Relaxed structures from a DFT study of these cases, among others:
- the reaction HCl(g) → HCl(surface, split or whole) on initially bare hexagonal La2O3(0001), after adsorbing 0.8 HCl per nm²
- the reaction HCl(g) → HCl(surface, split or whole) on initially bare hexagonal La2O3(0001), after adsorbing 1.7 HCl per nm²
- the removal of one surface atom as H2O(g) on initially bare hexagonal La2O3(0001), after adsorbing 1.7 HCl per nm²
- the reaction HCl(g) → HCl(surface, split or whole) on initially bare hexagonal La2O3(0001), after adsorbing 3.3 HCl per nm²
- the removal of one surface atom as H2O(g) on initially bare hexagonal La2O3(0001), after adsorbing 3.3 HCl per nm²
- the reaction HCl(g) → HCl(surface, split or whole) on initially bare hexagonal La2O3(0001), after adsorbing 5.8 HCl per nm²
- the removal of one surface atom as LaCl3(g) on initially bare hexagonal La2O3(0001), after adsorbing 5.8 HCl per nm²
- the removal of one surface atom as H2O(g) on initially bare hexagonal La2O3(0001), after adsorbing 5.8 HCl per nm²

They can include metastable forms and reference structures, such as a clean host or a free molecule. Learned potentials proposed many of the starting structures, and made any amorphous part.

The surface at one coverage (ClHLa36O54), relaxed in r2SCAN+rVV10 with the first 45 atoms held:
92
Lattice="11.7859 0 0 -5.893 10.2069 0 0 0 30" pbc="T T F"
O 1.963 1.134 2
O 5.891 1.134 2
O 9.82 1.134 2
O -0.001 4.536 2
O 3.927 4.536 2
O 7.856 4.536 2
O -1.966 7.938 2
O 1.963 7.938 2
O 5.891 7.938 2
La -0.001 2.267 2.603
La 3.928 2.267 2.603
La 7.856 2.267 2.603
La -1.965 5.67 2.603
La 1.963 5.67 2.603
La 5.892 5.67 2.603
La -3.93 9.072 2.603
La -0.001 9.072 2.603
La 3.928 9.072 2.603
O 3.926 0 4.106
O 7.855 0 4.106
O 11.784 0 4.106
O 1.962 3.402 4.106
O 5.891 3.402 4.106
O 9.819 3.402 4.106
O -0.002 6.805 4.106
O 3.926 6.805 4.106
O 7.855 6.805 4.106
La 1.96 1.131 5.585
La 5.888 1.131 5.585
La 9.817 1.131 5.585
La -0.005 4.533 5.585
La 3.924 4.533 5.585
La 7.853 4.533 5.585
La -1.969 7.936 5.585
La 1.96 7.936 5.585
La 5.888 7.936 5.585
O -0.004 2.265 6.241
O 3.924 2.265 6.241
O 7.853 2.265 6.241
O -1.968 5.668 6.241
O 1.96 5.668 6.241
O 5.889 5.668 6.241
O -3.933 9.07 6.241
O -0.004 9.07 6.241
O 3.924 9.07 6.241
O 3.957 4.533 7.986
O 7.827 4.56 7.976
O -1.937 7.934 8.043
O 5.89 7.884 7.974
O 1.939 7.96 8.032
O 5.886 1.124 8.059
O 9.825 1.141 8.097
O 1.942 1.167 8.105
O -0.009 4.5 8.069
La 3.93 2.295 8.701
La 7.848 2.324 8.676
La -1.989 5.65 8.684
La 1.984 5.664 8.687
La 5.886 5.658 8.683
La 3.964 9.037 8.665
La -3.952 9.057 8.71
La -0.016 9.074 8.667
La -0.02 2.265 8.757
O 9.58 3.574 10.109
O 5.869 9.839 10.112
O 5.895 3.426 10.152
O 2.187 3.681 10.247
O -3.884 6.84 10.196
O 3.828 6.784 10.225
O -2.011 10.175 10.203
O 2.009 10.192 10.238
O 0.131 6.678 10.282
O -0.054 2.205 11.336
La 5.927 1.116 11.642
La 9.725 1.067 11.589
La 1.976 8.02 11.63
La -0.018 4.538 11.667
La 3.978 4.488 11.723
La 7.882 4.539 11.697
La -1.988 7.943 11.707
La 5.899 7.967 11.724
La 2.034 1.143 11.765
O 4.034 2.227 12.218
O -0.001 9.068 12.245
O 7.868 2.255 12.295
O -1.926 5.661 12.322
O 5.903 5.668 12.256
O 3.911 9.096 12.348
O -3.909 9.101 12.375
O 2.007 5.836 12.697
H 1.92 5.466 13.587
Cl 1.334 3.132 13.935

The surface at one coverage (Cl2H2La36O54), relaxed in r2SCAN+rVV10 with the first 45 atoms held:
94
Lattice="11.7859 0 0 -5.893 10.2069 0 0 0 30" pbc="T T F"
O 1.963 1.134 2
O 5.891 1.134 2
O 9.82 1.134 2
O -0.001 4.536 2
O 3.927 4.536 2
O 7.856 4.536 2
O -1.966 7.938 2
O 1.963 7.938 2
O 5.891 7.938 2
La -0.001 2.267 2.603
La 3.928 2.267 2.603
La 7.856 2.267 2.603
La -1.965 5.67 2.603
La 1.963 5.67 2.603
La 5.892 5.67 2.603
La -3.93 9.072 2.603
La -0.001 9.072 2.603
La 3.928 9.072 2.603
O 3.926 0 4.106
O 7.855 0 4.106
O 11.784 0 4.106
O 1.962 3.402 4.106
O 5.891 3.402 4.106
O 9.819 3.402 4.106
O -0.002 6.805 4.106
O 3.926 6.805 4.106
O 7.855 6.805 4.106
La 1.96 1.131 5.585
La 5.888 1.131 5.585
La 9.817 1.131 5.585
La -0.005 4.533 5.585
La 3.924 4.533 5.585
La 7.853 4.533 5.585
La -1.969 7.936 5.585
La 1.96 7.936 5.585
La 5.888 7.936 5.585
O -0.004 2.265 6.241
O 3.924 2.265 6.241
O 7.853 2.265 6.241
O -1.968 5.668 6.241
O 1.96 5.668 6.241
O 5.889 5.668 6.241
O -3.933 9.07 6.241
O -0.004 9.07 6.241
O 3.924 9.07 6.241
O 3.961 4.532 7.949
O 5.878 1.115 8.026
O 1.933 1.154 7.987
O -0.02 4.443 8.026
O 7.801 4.592 7.983
O 5.874 7.925 8.048
O 9.86 1.119 8.113
O -1.921 7.949 8.208
O 1.972 7.997 8.227
La 3.899 2.286 8.689
La 7.854 2.324 8.688
La -1.964 5.589 8.674
La 1.976 5.601 8.694
La 5.846 5.674 8.671
La -3.955 9.115 8.678
La 0.011 9.129 8.729
La 0.022 2.227 8.78
La 3.996 9.088 8.785
O -5.615 10.091 10.11
O 2.218 3.484 10.212
O 9.463 3.574 10.203
O 0.051 6.387 10.221
O 3.844 6.439 10.186
O 3.751 0.405 10.301
O 7.824 6.75 10.262
O 7.799 0.606 10.359
O 5.838 3.285 10.375
O -0.058 8.982 11.311
O 3.878 8.997 11.351
La -2.04 7.806 11.503
La 5.892 1.079 11.645
O -0.109 2.305 11.563
La 1.927 7.789 11.642
La 1.863 1.018 11.732
La -0.027 4.601 11.743
La 3.903 4.595 11.716
La 7.821 4.651 11.706
La 9.707 1.07 11.803
La 5.958 7.976 11.782
O -3.788 8.979 12.241
O -1.996 5.699 12.409
O 5.858 5.743 12.363
O 1.954 5.659 12.487
O 7.823 2.479 12.822
O 3.872 2.22 12.852
H 7.769 2.156 13.729
Cl 11.535 0.023 13.821
H 3.887 2.235 13.816
Cl 1.712 9.826 13.773

The surface at one coverage (Cl4H4La36O54), relaxed in r2SCAN+rVV10 with the first 45 atoms held:
98
Lattice="11.7859 0 0 -5.893 10.2069 0 0 0 30" pbc="T T F"
O 1.963 1.134 2
O 5.891 1.134 2
O 9.82 1.134 2
O -0.001 4.536 2
O 3.927 4.536 2
O 7.856 4.536 2
O -1.966 7.938 2
O 1.963 7.938 2
O 5.891 7.938 2
La -0.001 2.267 2.603
La 3.928 2.267 2.603
La 7.856 2.267 2.603
La -1.965 5.67 2.603
La 1.963 5.67 2.603
La 5.892 5.67 2.603
La -3.93 9.072 2.603
La -0.001 9.072 2.603
La 3.928 9.072 2.603
O 3.926 0 4.106
O 7.855 0 4.106
O 11.784 0 4.106
O 1.962 3.402 4.106
O 5.891 3.402 4.106
O 9.819 3.402 4.106
O -0.002 6.805 4.106
O 3.926 6.805 4.106
O 7.855 6.805 4.106
La 1.96 1.131 5.585
La 5.888 1.131 5.585
La 9.817 1.131 5.585
La -0.005 4.533 5.585
La 3.924 4.533 5.585
La 7.853 4.533 5.585
La -1.969 7.936 5.585
La 1.96 7.936 5.585
La 5.888 7.936 5.585
O -0.004 2.265 6.241
O 3.924 2.265 6.241
O 7.853 2.265 6.241
O -1.968 5.668 6.241
O 1.96 5.668 6.241
O 5.889 5.668 6.241
O -3.933 9.07 6.241
O -0.004 9.07 6.241
O 3.924 9.07 6.241
O 5.873 1.149 7.969
O 9.914 1.091 8.035
O 7.786 4.54 8.047
O -1.91 7.891 8.114
O 1.891 7.888 8.073
O 5.904 8.014 8.064
O 1.909 1.167 8.16
O 3.948 4.474 8.155
O 0.031 4.563 8.29
La 7.885 2.219 8.691
La -0.079 2.304 8.707
La -3.853 9.03 8.738
La 3.86 9.023 8.667
La -0.002 9.165 8.701
La 3.955 2.166 8.764
La -2.112 5.621 8.763
La 2.096 5.696 8.754
La 5.884 5.782 8.803
O 7.841 6.82 10.012
O 3.844 6.895 10.026
O 4.141 0.035 10.104
O 7.817 0.125 10.135
O 9.577 3.226 10.227
O 6.586 2.834 10.572
O 4.448 9.408 10.976
O 0.217 2.144 11.137
O 3.45 2.708 11.093
O 1.686 5.581 11.244
O 0.071 8.427 11.163
O -4.206 9.328 11.19
O -1.707 5.824 11.263
O 5.827 5.529 11.399
La 5.888 0.922 11.633
La -2.142 8.072 11.616
La 2.245 8.069 11.569
La 9.758 1.227 11.712
La 7.869 4.523 11.689
La 5.899 7.855 11.822
La -0.168 4.356 11.889
La 2.076 1.15 12.126
La 3.829 4.72 12.077
O 7.883 0.044 12.953
O 9.608 3.322 13.135
O -1.828 10.115 13.119
O 3.826 7.06 13.189
Cl 5.948 3.108 13.69
Cl -3.795 6.813 13.717
Cl 11.576 0.045 13.803
H 7.902 0.117 13.913
Cl 1.792 3.55 13.985
H 9.496 3.284 14.09
H 3.892 7.235 14.133
H -1.722 10.123 14.076

The surface at one coverage (Cl4H4La36O54), relaxed in r2SCAN+rVV10 with the first 45 atoms held:
98
Lattice="11.7859 0 0 -5.893 10.2069 0 0 0 30" pbc="T T F"
O 1.963 1.134 2
O 5.891 1.134 2
O 9.82 1.134 2
O -0.001 4.536 2
O 3.927 4.536 2
O 7.856 4.536 2
O -1.966 7.938 2
O 1.963 7.938 2
O 5.891 7.938 2
La -0.001 2.267 2.603
La 3.928 2.267 2.603
La 7.856 2.267 2.603
La -1.965 5.67 2.603
La 1.963 5.67 2.603
La 5.892 5.67 2.603
La -3.93 9.072 2.603
La -0.001 9.072 2.603
La 3.928 9.072 2.603
O 3.926 0 4.106
O 7.855 0 4.106
O 11.784 0 4.106
O 1.962 3.402 4.106
O 5.891 3.402 4.106
O 9.819 3.402 4.106
O -0.002 6.805 4.106
O 3.926 6.805 4.106
O 7.855 6.805 4.106
La 1.96 1.131 5.585
La 5.888 1.131 5.585
La 9.817 1.131 5.585
La -0.005 4.533 5.585
La 3.924 4.533 5.585
La 7.853 4.533 5.585
La -1.969 7.936 5.585
La 1.96 7.936 5.585
La 5.888 7.936 5.585
O -0.004 2.265 6.241
O 3.924 2.265 6.241
O 7.853 2.265 6.241
O -1.968 5.668 6.241
O 1.96 5.668 6.241
O 5.889 5.668 6.241
O -3.933 9.07 6.241
O -0.004 9.07 6.241
O 3.924 9.07 6.241
O 9.802 1.152 7.97
O 7.892 4.506 8.018
O -0.009 4.551 7.958
O 2.061 1.064 8.081
O 5.829 1.097 8.088
O 1.998 7.9 8.147
O -1.968 8.013 8.079
O 3.882 4.591 8.208
O 5.817 7.935 8.226
La 0.038 2.251 8.641
La 3.949 2.322 8.717
La 7.839 2.25 8.735
La 1.829 5.626 8.734
La -1.967 5.687 8.734
La -3.964 9.009 8.707
La 0.054 9.04 8.732
La 3.878 9.206 8.719
La 6.004 5.593 8.766
O -1.605 3.398 10.001
O 7.872 0.089 10.081
O 5.943 3.38 10.064
O -3.868 6.714 10.106
O -0.125 6.725 10.13
O -0.116 0.359 10.27
O 1.601 3.266 10.3
H 9.51 3.249 10.707
O 3.895 1.831 11.177
O 2.275 5.862 11.238
O 3.887 8.645 11.211
O -3.598 9.303 11.152
O -0.355 9.293 11.239
O 5.489 5.888 11.264
O 8.218 2.524 11.489
La 3.914 4.268 11.631
La 1.711 8.05 11.635
La 6.078 8.1 11.596
La 1.715 1.242 11.75
La 6.108 1.325 11.67
La 0.11 4.685 11.738
La -1.996 7.711 11.743
La 9.822 0.834 11.774
La 7.563 4.709 11.88
O -2.055 5.406 11.857
O -0.445 2.514 12.663
O 5.771 3.414 13.133
O 5.887 9.989 13.149
H -0.223 2.435 13.598
Cl 1.944 10.163 13.737
Cl 2.242 3.419 13.829
Cl 0.116 6.893 13.755
Cl 7.621 7.024 13.812
H 5.602 3.374 14.079
H 5.924 9.841 14.098

The surface at one coverage (Cl7H7La36O54), relaxed in r2SCAN+rVV10 with the first 45 atoms held:
104
Lattice="11.7859 0 0 -5.893 10.2069 0 0 0 30" pbc="T T F"
O 1.963 1.134 2
O 5.891 1.134 2
O 9.82 1.134 2
O -0.001 4.536 2
O 3.927 4.536 2
O 7.856 4.536 2
O -1.966 7.938 2
O 1.963 7.938 2
O 5.891 7.938 2
La -0.001 2.267 2.603
La 3.928 2.267 2.603
La 7.856 2.267 2.603
La -1.965 5.67 2.603
La 1.963 5.67 2.603
La 5.892 5.67 2.603
La -3.93 9.072 2.603
La -0.001 9.072 2.603
La 3.928 9.072 2.603
O 3.926 0 4.106
O 7.855 0 4.106
O 11.784 0 4.106
O 1.962 3.402 4.106
O 5.891 3.402 4.106
O 9.819 3.402 4.106
O -0.002 6.805 4.106
O 3.926 6.805 4.106
O 7.855 6.805 4.106
La 1.96 1.131 5.585
La 5.888 1.131 5.585
La 9.817 1.131 5.585
La -0.005 4.533 5.585
La 3.924 4.533 5.585
La 7.853 4.533 5.585
La -1.969 7.936 5.585
La 1.96 7.936 5.585
La 5.888 7.936 5.585
O -0.004 2.265 6.241
O 3.924 2.265 6.241
O 7.853 2.265 6.241
O -1.968 5.668 6.241
O 1.96 5.668 6.241
O 5.889 5.668 6.241
O -3.933 9.07 6.241
O -0.004 9.07 6.241
O 3.924 9.07 6.241
O 1.969 1.12 8.019
O 5.844 1.132 8.039
O 3.891 4.532 8.004
O 7.9 4.545 8.01
O -1.976 7.918 8.048
O 5.819 7.944 8.028
O 9.867 1.139 8.054
O 0.013 4.545 8.131
O 1.987 7.891 8.094
La 3.89 2.299 8.648
La 7.85 2.256 8.664
La 1.975 5.626 8.749
La 5.911 5.687 8.655
La -3.989 9.037 8.689
La 0.016 9.072 8.685
La 3.925 9.122 8.748
La 0.046 2.251 8.757
La -1.974 5.679 8.757
O 1.926 10.202 9.803
O 9.58 3.394 10.002
O 2.259 3.204 10.146
O 5.968 3.68 10.127
O -0.094 7.086 10.1
O -5.68 10.145 10.186
O 7.519 6.694 10.343
O 4.312 6.374 10.399
H 7.508 0.451 10.61
H 5.84 2.867 10.648
O -2.677 9.696 10.604
H -1.469 3.321 10.653
H 0.282 6.386 10.683
H 4.272 0.819 11.038
O 4.446 1.764 11.298
O 3.778 9.029 11.391
O -0.227 2.562 11.561
La 3.729 4.474 11.623
O 1.583 5.672 11.561
La 5.782 7.924 11.639
La 1.803 1.156 11.664
O 7.685 1.962 11.714
O -1.77 5.564 11.702
La 7.931 4.499 11.792
O 0.069 9.394 11.942
La -1.863 7.977 11.965
La 9.872 1.021 12.065
La 1.903 7.963 12.11
La -0.042 4.535 12.8
O 5.797 3.835 13.021
O -5.727 10.052 13.014
La 6.018 1.196 13.058
Cl 7.651 6.832 13.617
Cl 4.059 6.607 13.67
Cl 2.324 3.16 13.845
H 5.685 4.326 13.846
H -5.502 9.916 13.942
Cl -2.477 10.099 13.903
Cl 9.424 3.276 14.068
Cl -0.048 7.067 14.191
Cl 2.402 10.004 14.242

The surface at one coverage (Cl7H7La36O54), relaxed in r2SCAN+rVV10 with the first 45 atoms held:
104
Lattice="11.7859 0 0 -5.893 10.2069 0 0 0 30" pbc="T T F"
O 1.963 1.134 2
O 5.891 1.134 2
O 9.82 1.134 2
O -0.001 4.536 2
O 3.927 4.536 2
O 7.856 4.536 2
O -1.966 7.938 2
O 1.963 7.938 2
O 5.891 7.938 2
La -0.001 2.267 2.603
La 3.928 2.267 2.603
La 7.856 2.267 2.603
La -1.965 5.67 2.603
La 1.963 5.67 2.603
La 5.892 5.67 2.603
La -3.93 9.072 2.603
La -0.001 9.072 2.603
La 3.928 9.072 2.603
O 3.926 0 4.106
O 7.855 0 4.106
O 11.784 0 4.106
O 1.962 3.402 4.106
O 5.891 3.402 4.106
O 9.819 3.402 4.106
O -0.002 6.805 4.106
O 3.926 6.805 4.106
O 7.855 6.805 4.106
La 1.96 1.131 5.585
La 5.888 1.131 5.585
La 9.817 1.131 5.585
La -0.005 4.533 5.585
La 3.924 4.533 5.585
La 7.853 4.533 5.585
La -1.969 7.936 5.585
La 1.96 7.936 5.585
La 5.888 7.936 5.585
O -0.004 2.265 6.241
O 3.924 2.265 6.241
O 7.853 2.265 6.241
O -1.968 5.668 6.241
O 1.96 5.668 6.241
O 5.889 5.668 6.241
O -3.933 9.07 6.241
O -0.004 9.07 6.241
O 3.924 9.07 6.241
O 5.921 1.113 7.998
O 9.772 1.109 7.98
O 3.894 4.524 8.049
O -0.008 4.578 7.983
O 1.987 1.127 8.054
O 7.872 4.59 8.109
O -2.011 7.878 8.138
O 1.97 7.954 8.055
O 5.936 7.943 8.175
La 1.951 5.683 8.648
La -0.047 2.245 8.656
La 3.978 2.203 8.708
La 7.857 2.281 8.691
La -1.922 5.603 8.731
La -3.893 9.144 8.709
La 3.928 9.096 8.733
La 5.82 5.618 8.764
La -0.021 9.091 8.762
O 5.811 3.365 9.812
O 7.833 0.158 9.977
O -0.04 6.756 10.049
O 3.956 6.759 9.991
O 4.039 0.015 10.147
O 1.558 3.475 10.198
O -0.132 0.387 10.286
O -1.454 3.194 10.314
H 6.479 3.317 10.546
H 3.251 6.964 10.641
H 2.399 3.194 10.659
H 0.71 6.888 10.675
H 2.15 9.706 10.675
O -4.038 8.757 11.141
O 3.669 2.53 11.315
O -2.357 5.82 11.257
O 7.627 2.598 11.429
O 6.041 5.72 11.497
La 1.878 0.93 11.661
La -0.181 4.648 11.722
O 1.967 6.125 11.698
O 3.503 9.003 11.652
La 5.726 1.175 11.839
La 9.748 1.275 11.751
O 0.215 9.056 11.802
La -1.937 8.042 11.864
La 3.901 4.732 12.041
La 5.703 8.085 11.972
La 7.877 4.644 12.527
La 1.864 8.082 13.034
O -0.05 0.242 13.054
O -1.741 3.354 13.15
Cl 1.568 3.252 13.55
Cl 3.706 0.105 13.722
Cl 5.589 3.357 13.919
Cl -4.008 7.217 13.934
H 0.046 0.351 14.007
Cl 7.888 0.611 13.999
Cl -0.47 6.542 13.978
H -1.447 3.281 14.065
Cl 4.191 6.774 14.181

The surface at one coverage (Cl9H9La36O54), relaxed in r2SCAN+rVV10 with the first 45 atoms held:
108
Lattice="11.7859 0 0 -5.893 10.2069 0 0 0 30" pbc="T T F"
O 1.963 1.134 2
O 5.891 1.134 2
O 9.82 1.134 2
O -0.001 4.536 2
O 3.927 4.536 2
O 7.856 4.536 2
O -1.966 7.938 2
O 1.963 7.938 2
O 5.891 7.938 2
La -0.001 2.267 2.603
La 3.928 2.267 2.603
La 7.856 2.267 2.603
La -1.965 5.67 2.603
La 1.963 5.67 2.603
La 5.892 5.67 2.603
La -3.93 9.072 2.603
La -0.001 9.072 2.603
La 3.928 9.072 2.603
O 3.926 0 4.106
O 7.855 0 4.106
O 11.784 0 4.106
O 1.962 3.402 4.106
O 5.891 3.402 4.106
O 9.819 3.402 4.106
O -0.002 6.805 4.106
O 3.926 6.805 4.106
O 7.855 6.805 4.106
La 1.96 1.131 5.585
La 5.888 1.131 5.585
La 9.817 1.131 5.585
La -0.005 4.533 5.585
La 3.924 4.533 5.585
La 7.853 4.533 5.585
La -1.969 7.936 5.585
La 1.96 7.936 5.585
La 5.888 7.936 5.585
O -0.004 2.265 6.241
O 3.924 2.265 6.241
O 7.853 2.265 6.241
O -1.968 5.668 6.241
O 1.96 5.668 6.241
O 5.889 5.668 6.241
O -3.933 9.07 6.241
O -0.004 9.07 6.241
O 3.924 9.07 6.241
O 1.942 1.132 7.986
O 5.882 1.111 8.022
O -0.011 4.5 7.972
O 3.926 4.542 7.994
O 1.974 7.942 7.994
O -1.992 7.953 7.992
O 9.838 1.155 8.091
O 7.857 4.548 8.124
O 5.908 7.939 8.114
La 0.053 2.3 8.626
La -1.885 5.714 8.611
La -3.89 9.115 8.61
La 7.758 2.203 8.733
La 3.953 2.28 8.725
La 5.787 5.608 8.737
La 1.945 5.699 8.745
La 3.842 9.038 8.732
La 0.053 9.009 8.786
O -0.039 6.719 9.887
O 1.93 3.407 9.996
O 1.937 10.185 10.02
O 3.724 0.085 10.056
O 5.757 3.37 10.09
O 3.824 6.783 10.081
H -1.47 9.759 10.534
Cl 0.231 0.182 10.7
Cl -1.668 3.577 10.706
Cl -3.506 7.091 10.739
H 2.314 2.937 10.771
H 1.596 4.602 11.209
H 8.283 2.784 11.483
H 6.527 6.114 11.493
H 4.418 9.514 11.539
O -0.509 9.082 11.588
O 1.598 5.219 11.983
La -0.437 6.745 12.142
O 3.265 2.353 12.22
O 5.979 5.834 12.241
O 7.831 2.415 12.256
La 5.487 3.344 12.348
La 3.629 6.732 12.308
O 3.925 9.2 12.314
La 1.533 10.104 12.258
La 3.486 0.046 12.63
O -2.375 5.543 13.087
O 1.577 7.79 13.238
O -4.351 9.007 13.212
O 5.581 1.114 13.481
O -0.22 2.23 13.456
La 1.805 3.399 13.669
La 9.617 3.43 13.749
O 3.885 4.715 13.816
La 7.724 6.834 13.808
La 5.645 10.196 13.853
H 1.436 7.751 14.193
H 5.771 1.157 14.426
H 4.374 5.034 14.586
Cl -1.579 8.235 14.586
Cl 8.873 0.769 14.916
Cl 7.03 4.193 14.988
Cl -0.001 5.101 15.05
Cl 5.058 7.541 15.005
Cl 2.242 1.077 15.266

The surface at one coverage (Cl14H14La36O54), relaxed in r2SCAN+rVV10 with the first 45 atoms held:
118
Lattice="11.7859 0 0 -5.893 10.2069 0 0 0 30" pbc="T T F"
O 1.963 1.134 2
O 5.891 1.134 2
O 9.82 1.134 2
O -0.001 4.536 2
O 3.927 4.536 2
O 7.856 4.536 2
O -1.966 7.938 2
O 1.963 7.938 2
O 5.891 7.938 2
La -0.001 2.267 2.603
La 3.928 2.267 2.603
La 7.856 2.267 2.603
La -1.965 5.67 2.603
La 1.963 5.67 2.603
La 5.892 5.67 2.603
La -3.93 9.072 2.603
La -0.001 9.072 2.603
La 3.928 9.072 2.603
O 3.926 0 4.106
O 7.855 0 4.106
O 11.784 0 4.106
O 1.962 3.402 4.106
O 5.891 3.402 4.106
O 9.819 3.402 4.106
O -0.002 6.805 4.106
O 3.926 6.805 4.106
O 7.855 6.805 4.106
La 1.96 1.131 5.585
La 5.888 1.131 5.585
La 9.817 1.131 5.585
La -0.005 4.533 5.585
La 3.924 4.533 5.585
La 7.853 4.533 5.585
La -1.969 7.936 5.585
La 1.96 7.936 5.585
La 5.888 7.936 5.585
O -0.004 2.265 6.241
O 3.924 2.265 6.241
O 7.853 2.265 6.241
O -1.968 5.668 6.241
O 1.96 5.668 6.241
O 5.889 5.668 6.241
O -3.933 9.07 6.241
O -0.004 9.07 6.241
O 3.924 9.07 6.241
O 1.939 1.147 8.047
O 5.896 1.118 7.996
O -0.001 4.482 7.999
O 3.888 4.493 8.001
O 7.86 4.537 8.041
O -2.005 7.953 8.013
O 1.967 7.952 7.97
O 9.856 1.161 8.079
O 5.92 7.962 8.066
La -0.001 2.274 8.638
La -1.93 5.706 8.634
La -3.901 9.085 8.649
La 4.012 2.25 8.699
La 5.821 5.604 8.694
La 1.955 5.729 8.666
La 7.785 2.23 8.757
La 0.042 9.071 8.759
La 3.845 9.057 8.758
O 0.007 6.713 9.819
O 3.816 6.833 9.86
O 3.993 0.039 9.99
O 5.852 3.371 10.037
O 1.924 10.154 10.087
Cl -1.887 3.548 10.508
Cl 7.781 6.724 10.643
Cl 0.101 0.031 10.707
H 0.055 7.104 10.721
Cl 2.117 3.447 10.757
H 4.025 6.531 10.769
H -2.314 9.95 10.819
H 4.922 0.792 11.51
H -0.808 8.586 11.896
H 5.549 6.378 12.038
O 0.07 8.186 12.014
H 8.476 4.125 12.077
O 4.773 5.81 12.157
La 5.684 3.568 12.292
H 1.86 5.309 12.319
O 5.31 1.1 12.351
La 1.808 9.927 12.397
H 1.753 1.897 12.458
Cl -2.83 9.002 12.694
O 7.873 4.22 12.833
O 3.844 8.902 12.944
Cl 9.667 1.771 12.96
H 6.904 7.564 12.952
O 1.781 5.667 13.214
O 1.634 1.614 13.38
H -3.272 6.102 13.393
O 6.359 7.736 13.734
La 5.726 10.083 13.714
O 3.834 3.286 14
La -0.31 6.846 14.047
La 3.742 6.969 14.058
O -2.827 6.298 14.235
La 3.855 0.846 14.433
O -0.656 4.599 14.378
O 1.53 8.4 14.375
La 1.349 3.637 14.749
Cl 6.772 1.623 14.837
H 4.319 3.655 14.761
La 9.065 3.858 14.901
H 1.588 8.786 15.257
Cl 5.989 5.078 15.35
O -4.146 9.869 15.378
La -4.146 7.495 15.768
Cl -0.678 1.869 15.96
H 1.56 0.237 16.137
Cl -1.341 8.671 16.066
Cl 1.828 5.981 16.242
Cl 4.889 8.523 16.235
Cl 2.904 2.196 16.747
Cl -2.79 5.468 17.265

The surface at one coverage (Cl14H14La36O54), relaxed in r2SCAN+rVV10 with the first 45 atoms held:
118
Lattice="11.7859 0 0 -5.893 10.2069 0 0 0 30" pbc="T T F"
O 1.963 1.134 2
O 5.891 1.134 2
O 9.82 1.134 2
O -0.001 4.536 2
O 3.927 4.536 2
O 7.856 4.536 2
O -1.966 7.938 2
O 1.963 7.938 2
O 5.891 7.938 2
La -0.001 2.267 2.603
La 3.928 2.267 2.603
La 7.856 2.267 2.603
La -1.965 5.67 2.603
La 1.963 5.67 2.603
La 5.892 5.67 2.603
La -3.93 9.072 2.603
La -0.001 9.072 2.603
La 3.928 9.072 2.603
O 3.926 0 4.106
O 7.855 0 4.106
O 11.784 0 4.106
O 1.962 3.402 4.106
O 5.891 3.402 4.106
O 9.819 3.402 4.106
O -0.002 6.805 4.106
O 3.926 6.805 4.106
O 7.855 6.805 4.106
La 1.96 1.131 5.585
La 5.888 1.131 5.585
La 9.817 1.131 5.585
La -0.005 4.533 5.585
La 3.924 4.533 5.585
La 7.853 4.533 5.585
La -1.969 7.936 5.585
La 1.96 7.936 5.585
La 5.888 7.936 5.585
O -0.004 2.265 6.241
O 3.924 2.265 6.241
O 7.853 2.265 6.241
O -1.968 5.668 6.241
O 1.96 5.668 6.241
O 5.889 5.668 6.241
O -3.933 9.07 6.241
O -0.004 9.07 6.241
O 3.924 9.07 6.241
O -0.025 4.54 7.949
O 1.944 1.123 7.984
O 5.895 1.148 8.049
O 3.94 4.528 8.044
O -1.975 7.915 7.951
O 1.973 7.943 8.028
O 9.826 1.137 8.114
O 7.885 4.539 8.084
O 5.893 7.95 8.091
La 0.065 2.319 8.607
La -1.888 5.715 8.627
La -3.856 9.103 8.609
La 7.784 2.239 8.705
La 5.836 5.63 8.702
La 3.858 9.027 8.707
La 1.928 5.633 8.762
La -0.051 9.051 8.757
La 3.871 2.239 8.854
O 1.809 3.417 9.892
O -2.037 10.048 9.927
O 5.91 3.43 10.04
O 3.885 6.786 10.038
O 1.927 10.154 10.045
O -0.09 6.775 10.05
Cl -3.696 6.933 10.642
Cl 0.391 0.199 10.793
Cl -1.553 3.664 10.755
H 8.192 0.32 10.857
H 6.271 3.615 10.918
H 4.339 6.934 10.88
H 4.527 2.824 11.377
H 2.687 6.148 11.43
H 0.821 9.452 11.356
O 3.789 2.232 11.595
La 1.55 3.104 12.114
O 2.124 5.757 12.127
O 0.211 9.155 12.067
La -2.332 10.029 12.157
H 10.561 1.676 12.337
La -0.249 6.674 12.265
H 8.668 5.266 12.378
H 6.856 8.114 12.417
Cl 7.901 2.065 12.582
Cl 5.703 5.646 12.741
Cl 3.68 8.84 12.818
H 5.21 1.843 13.144
O -0.656 1.928 13.078
O -2.558 5.474 13.14
O -4.452 8.555 13.135
O 2.137 1.093 13.65
O 0.107 4.609 13.626
O 5.098 1.151 13.815
O -1.712 8.192 13.814
O 2.77 3.792 14.101
La 1.189 9.953 14.133
La 0.152 0.033 14.288
La 3.378 6.111 14.261
La -1.913 3.48 14.434
H 0.288 5.05 14.47
O 1.294 7.456 14.487
H 1.98 3.807 14.676
La -3.717 6.882 14.691
H -1.357 8.467 14.675
H 0.709 7.238 15.233
La 3.452 1.804 15.433
Cl 7.391 4.234 15.593
Cl 9.303 0.804 15.652
Cl 5.351 7.644 15.711
Cl 0.521 2.459 16.028
Cl -1.33 5.896 16.055
Cl -3.71 9.464 16.264
Cl -0.364 10.014 16.441
Cl 3.767 4.465 16.69
